First-principles data

According to LDA, Mo2IrPt5 intermetallic (space group Amm2) (+1% biaxial strain in the (001) plane) has an electronic density of states near the Fermi level (within about 0.2 eV) of 0.796 states/eV per atom.

At the r2SCAN+rVV10 level, AgF2 (space group Immm) shows an electronic density of states near the Fermi level (within about 0.2 eV) of 0.496 states/eV per atom and a ⟨v_F⟩ of 2.266 10⁵ m/s.

At the HSE level, titanium selenide (Ti2Se3) (space group R-3m) shows an electronic density of states near the Fermi level (within about 0.2 eV) of 0.427 states/eV per atom.

According to GGA-PBEsol, La2PdCuGe2 (space group P-6m2) (remark: doubtful: the average over energy may be far from the value at the Fermi level itself, and can even change the other way) has an electronic density of states near the Fermi level (within about 0.2 eV) of 0.676 states/eV per atom.

According to BEEF-vdW, CrAu4Mg3 intermetallic (space group I4/mmm) (remark: not the ground state) has an electronic density of states near the Fermi level (within about 0.2 eV) of 0.401 states/eV per atom, a spin polarisation near the Fermi level of 12.30 % and a largest on-site spin moment of 3.778 Bohr magnetons.

According to GGA-PBEsol, AsC2V4Zn (space group P-6m2) (+1.5% uniaxial strain along [11-20], other dimensions held) has an electronic density of states near the Fermi level (within about 0.2 eV) of 0.540 states/eV per atom, a strain-induced change in total energy of 2.793 meV/atom and a σ_uniaxial (tensile > 0) of 4.985 GPa.

At the WC level, TiOsFeAl (space group F-43m) (+3.6% biaxial strain in the (001) plane) shows an electronic density of states near the Fermi level (within about 0.2 eV) of 0.764 states/eV per atom, a ⟨v_F⟩ of 2.525 10⁵ m/s, a spin polarisation near the Fermi level of -72.49 % and a largest on-site spin moment of 1.053 Bohr magnetons.

At the HSE level, tungsten ruthenium nickel germanide (WRuNi2Ge2) (space group P4mm) shows an electronic density of states near the Fermi level (within about 0.2 eV) of 0.227 states/eV per atom, a spin polarisation near the Fermi level of -0.46 % and a largest on-site spin moment of 1.162 Bohr magnetons.

According to GGA-PBEsol, FeCoNi3 intermetallic (space group R3m) (at 4 GPa) has an electronic density of states near the Fermi level (within about 0.2 eV) of 1.033 states/eV per atom, a spin polarisation near the Fermi level of -62.22 % and a largest on-site spin moment of 2.366 Bohr magnetons.

At the r²SCAN level, CrCo2 intermetallic (space group Cmcm) (+2% biaxial strain in the (001) plane) shows an electronic density of states near the Fermi level (within about 0.2 eV) of 1.083 states/eV per atom, a strain-induced change in total energy of 14.39 meV/atom and a mean biaxial stress (tension positive) of 10.70 GPa.

At the BEEF-vdW level, V4Cr intermetallic (space group R-3m) (-2% uniaxial strain along [0001]) shows an electronic density of states near the Fermi level (within about 0.2 eV) of 1.519 states/eV per atom, a strain-induced change in total energy of 2.051 meV/atom and a σ_uniaxial (tensile > 0) of -2.063 GPa.

At the HSE level, B19 MoPt (-1.5% biaxial strain in the (001) plane) shows an electronic density of states near the Fermi level (within about 0.2 eV) of 0.380 states/eV per atom and a ⟨v_F⟩ of 6.145 10⁵ m/s.